Calculated properties

orthorhombic Pb3S2Se (Cmcm)
functional: HSE06
computed band gap: 0.83 eV

cubic InSrZn2 (F-43m)
functional: rSCAN
remark: doubtful
Fermi velocity averaged over the Fermi surface: 10.37 10⁵ m/s

Cr2SnGe3 (Amm2)
functional: optB88-vdW
electronic DOS in a window of about ±0.4 eV centered on the Fermi energy: 0.503 states/eV per atom
CrSn2–CrGe2 mixing energy (I4/mmm endmembers as reference): 36.45 meV atom⁻¹

YZr2Al (P4/mmm)
functional: PBEsol
c33: 123.3 GPa
c44: 57.85 GPa
ħω_p (directional average): 2.640 eV
in-plane Drude plasma frequency: 2.319 eV
Drude plasma energy ħω_p along the c axis: 3.187 eV
orientationally averaged ρλ figure of merit: 28.66 10⁻¹⁶ Ω m²